Crystal; System; Method; Remark; ETS − E(separated reactants) [eV]; ETS(inhibited) − ETS(uninhibited), each at its best site [eV]
amorphous SiO2 with 4.1 OH/nm²; "reaction O-H* + HfCp(NMe2)3 → O-Hf(C5H5)(NMe2)2* + HNMe2 (HfCp(NMe2)3 = (cyclopentadienyl)tris(dimethylamido)hafnium) at a full inhibitor layer of HCOOH (bound by HCOOH + OH* → CHO2* + H2O; 4.1 per nm²), less one molecule per cell,, 1.45 nm² cell"; r²SCAN+rVV10; "not checked against measurements; from a constrained structure, not a true saddle; one patch of a glass that a learned potential made; other bonds change too; the slab has a lower form"; -1.71; -0.12